ordered Zn0.5Hg0.5S (No. 156) was studied in HSE06@PBE, where its computed bandgap energy equals 1.30 eV. IrNbS (No. 31) was studied in GGA-PBEsol, where its electron band mass equals 0.61 m₀. AuAlAsI (R3m) was studied in SevenNet-0 (machine-learned potential), where its softest optical mode frequency at q = 0 (negative if unstable) equals -27.87 cm⁻¹. Within PBE+D3(BJ), ordered GaTe0.25Se0.5S0.25 (No. 156) is found to have a reciprocal of the direction-averaged inverse hole effective mass of 0.244 m₀, a polycrystalline shear modulus in the Voigt-Reuss-Hill approximation of 19.13 GPa, a polycrystalline Young's modulus (Hill) of 47.67 GPa, a second-order elastic constant C11 of 88.81 GPa and a second-order elastic constant C12 of 22.40 GPa. Within DFT-LDA, HfTa2C3 (P-3m1) (-0.5% uniaxial strain along [1-100]) is found to have a computed bandgap energy of 0.00 eV. NbWSSe3 (No. 156) was studied in GFN1-xTB (tight binding) (remark: doubtful: it relaxed to a cell whose proportions differ from the given one's by over 8%; without LO-TO splitting), where its highest Γ-point phonon frequency equals 403 cm⁻¹. ordered Ta0.4Nb0.6C (No. 12) was studied in r2SCAN meta-GGA, where its formation energy equals -0.72 eV per atom. Within PET-OMat-S (machine-learned potential), 33R-silicon carbide is found to have a formation energy of -0.26 eV per atom. As measured, SiC (3C, F-43m) has a formation enthalpy of -0.325 eV/atom (298 K).